DFT (r2SCAN) gives orthorhombic CaYAg2Ga4 in Amm2 a volume-normalised absorption cross-section of a small spherical particle in water over 400–700 nm of 15 μm²/μm³ and a volume-normalised absorption cross-section of a small spherical particle in water over 700–1350 nm of 4.5 μm²/μm³.

DFT (r2SCAN) predicts that monoclinic Sr3Zn2Ge2 in C2/m has a volume-normalised absorption cross-section of a small spherical particle in water over 400–700 nm of 18 μm²/μm³ and a volume-normalised absorption cross-section of a small spherical particle in water over 700–1350 nm of 7.2 μm²/μm³.

DFT (r2SCAN) gives Mg2Pd4Au3 in C2/m a volume-normalised absorption cross-section of a small spherical particle in water over 400–700 nm of 21 μm²/μm³ and a volume-normalised absorption cross-section of a small spherical particle in water over 700–1350 nm of 5.2 μm²/μm³.

DFT (r2SCAN) gives tetragonal Nb4N3 a volume-normalised absorption cross-section of a small spherical particle in water over 400–700 nm of 14 μm²/μm³ and a volume-normalised absorption cross-section of a small spherical particle in water over 700–1350 nm of 3.8 μm²/μm³.

DFT (r2SCAN) gives orthorhombic La6IrAg5 in Cmmm a volume-normalised absorption cross-section of a small spherical particle in water over 400–700 nm of 23 μm²/μm³ and a volume-normalised absorption cross-section of a small spherical particle in water over 700–1350 nm of 8.4 μm²/μm³.

DFT (r2SCAN) predicts that hexagonal TaCr2B6 in P6/mmm has a volume-normalised absorption cross-section of a small spherical particle in water over 400–700 nm of 15 μm²/μm³ and a volume-normalised absorption cross-section of a small spherical particle in water over 700–1350 nm of 3.6 μm²/μm³.

DFT (r2SCAN) predicts that Nb4SbS8 in P63/mmc has a volume-normalised absorption cross-section of a small spherical particle in water over 400–700 nm of 8.4 μm²/μm³ and a volume-normalised absorption cross-section of a small spherical particle in water over 700–1350 nm of 3.0 μm²/μm³.

DFT (r2SCAN) predicts that rhombohedral BaMgAg4In2 in R-3m has a volume-normalised absorption cross-section of a small spherical particle in water over 400–700 nm of 22 μm²/μm³ and a volume-normalised absorption cross-section of a small spherical particle in water over 700–1350 nm of 3.4 μm²/μm³.

DFT (r2SCAN) gives orthorhombic Zr3Cu4Ge4 in Immm a volume-normalised absorption cross-section of a small spherical particle in water over 400–700 nm of 10 μm²/μm³ and a volume-normalised absorption cross-section of a small spherical particle in water over 700–1350 nm of 5.4 μm²/μm³.

DFT (r2SCAN) predicts that SrCa2SiO in P4/mmm has a volume-normalised absorption cross-section of a small spherical particle in water over 400–700 nm of 12 μm²/μm³ and a volume-normalised absorption cross-section of a small spherical particle in water over 700–1350 nm of 4.3 μm²/μm³.

DFT (r2SCAN) gives HfZr in C2/m a volume-normalised absorption cross-section of a small spherical particle in water over 400–700 nm of 11 μm²/μm³ and a volume-normalised absorption cross-section of a small spherical particle in water over 700–1350 nm of 4.1 μm²/μm³.

DFT (r2SCAN) predicts that tetragonal Ba2AgIn4Ga3 in P-4m2 has a volume-normalised absorption cross-section of a small spherical particle in water over 400–700 nm of 14 μm²/μm³ and a volume-normalised absorption cross-section of a small spherical particle in water over 700–1350 nm of 5.4 μm²/μm³.

r²SCAN+rVV10 predicts that orthorhombic SrNiBi3 in Pmn21 has a volume-normalised absorption cross-section of a small spherical particle in water over 400–700 nm of 16 μm²/μm³ and a volume-normalised absorption cross-section of a small spherical particle in water over 700–1350 nm of 5.2 μm²/μm³.

DFT (r2SCAN) predicts that tetragonal MgNbZn6 in P4/mmm has a volume-normalised absorption cross-section of a small spherical particle in water over 400–700 nm of 10 μm²/μm³ and a volume-normalised absorption cross-section of a small spherical particle in water over 700–1350 nm of 4.4 μm²/μm³.

DFT (r2SCAN) predicts that La2Ir2Si2B in C2/m has a volume-normalised absorption cross-section of a small spherical particle in water over 400–700 nm of 14 μm²/μm³ and a volume-normalised absorption cross-section of a small spherical particle in water over 700–1350 nm of 5.8 μm²/μm³.

DFT (r2SCAN) gives trigonal Hf6N in P-31m a volume-normalised absorption cross-section of a small spherical particle in water over 400–700 nm of 13 μm²/μm³ and a volume-normalised absorption cross-section of a small spherical particle in water over 700–1350 nm of 5.0 μm²/μm³.

DFT (r2SCAN) gives Ba2LuReO6 in Fm-3m a volume-normalised absorption cross-section of a small spherical particle in water over 400–700 nm of 0.37 μm²/μm³ and a volume-normalised absorption cross-section of a small spherical particle in water over 700–1350 nm of 8.9 μm²/μm³.

DFT (r2SCAN) gives orthorhombic LiSr2PtN2 in Pmmm a volume-normalised absorption cross-section of a small spherical particle in water over 400–700 nm of 20 μm²/μm³ and a volume-normalised absorption cross-section of a small spherical particle in water over 700–1350 nm of 2.7 μm²/μm³.

DFT (r2SCAN) predicts that Ni5Ga3 in Cmmm has a volume-normalised absorption cross-section of a small spherical particle in water over 400–700 nm of 22 μm²/μm³ and a volume-normalised absorption cross-section of a small spherical particle in water over 700–1350 nm of 3.9 μm²/μm³.

DFT (r2SCAN) predicts that tetragonal Ba2Pt4ZnSn3 in P-4m2 has a volume-normalised absorption cross-section of a small spherical particle in water over 400–700 nm of 27 μm²/μm³ and a volume-normalised absorption cross-section of a small spherical particle in water over 700–1350 nm of 6.3 μm²/μm³.

DFT (r2SCAN) gives orthorhombic Zr5In2Si2 in Cmce a volume-normalised absorption cross-section of a small spherical particle in water over 400–700 nm of 14 μm²/μm³ and a volume-normalised absorption cross-section of a small spherical particle in water over 700–1350 nm of 5.2 μm²/μm³.

DFT (r2SCAN) gives tetragonal Hf5Si3 in I4/mcm a volume-normalised absorption cross-section of a small spherical particle in water over 400–700 nm of 15 μm²/μm³ and a volume-normalised absorption cross-section of a small spherical particle in water over 700–1350 nm of 7.0 μm²/μm³.

DFT (r2SCAN) predicts that Nb6InSn in Amm2 has a volume-normalised absorption cross-section of a small spherical particle in water over 400–700 nm of 11 μm²/μm³ and a volume-normalised absorption cross-section of a small spherical particle in water over 700–1350 nm of 3.8 μm²/μm³.

r²SCAN+rVV10 gives SmYbSe3 in Cmcm a volume-normalised absorption cross-section of a small spherical particle in water over 400–700 nm of 4.4 μm²/μm³ and a volume-normalised absorption cross-section of a small spherical particle in water over 700–1350 nm of 4.5 μm²/μm³.

DFT (r2SCAN) gives TiV5C3 in C2/m a volume-normalised absorption cross-section of a small spherical particle in water over 400–700 nm of 13 μm²/μm³ and a volume-normalised absorption cross-section of a small spherical particle in water over 700–1350 nm of 5.2 μm²/μm³.

DFT (r2SCAN) gives orthorhombic LuMnSi in Pnma a volume-normalised absorption cross-section of a small spherical particle in water over 400–700 nm of 16 μm²/μm³ and a volume-normalised absorption cross-section of a small spherical particle in water over 700–1350 nm of 5.1 μm²/μm³.

DFT (r2SCAN) gives orthorhombic Sc2CoZn in Cmcm a volume-normalised absorption cross-section of a small spherical particle in water over 400–700 nm of 15 μm²/μm³ and a volume-normalised absorption cross-section of a small spherical particle in water over 700–1350 nm of 9.9 μm²/μm³.

DFT (r2SCAN) gives cubic YNi2 in Fd-3m a volume-normalised absorption cross-section of a small spherical particle in water over 400–700 nm of 15 μm²/μm³ and a volume-normalised absorption cross-section of a small spherical particle in water over 700–1350 nm of 4.2 μm²/μm³.

DFT (r2SCAN) gives hexagonal SrPdPt3B in P6/mmm a volume-normalised absorption cross-section of a small spherical particle in water over 400–700 nm of 17 μm²/μm³ and a volume-normalised absorption cross-section of a small spherical particle in water over 700–1350 nm of 5.0 μm²/μm³.

DFT (r2SCAN) predicts that tetragonal YPd4In3 in P4/mmm has a volume-normalised absorption cross-section of a small spherical particle in water over 400–700 nm of 23 μm²/μm³ and a volume-normalised absorption cross-section of a small spherical particle in water over 700–1350 nm of 7.4 μm²/μm³.

DFT (r2SCAN) gives tetragonal Mn2VAl in P4/mmm a volume-normalised absorption cross-section of a small spherical particle in water over 400–700 nm of 12 μm²/μm³ and a volume-normalised absorption cross-section of a small spherical particle in water over 700–1350 nm of 5.0 μm²/μm³.

DFT (r2SCAN) predicts that tetragonal YZr4N4 in I4/m has a volume-normalised absorption cross-section of a small spherical particle in water over 400–700 nm of 27 μm²/μm³ and a volume-normalised absorption cross-section of a small spherical particle in water over 700–1350 nm of 5.5 μm²/μm³.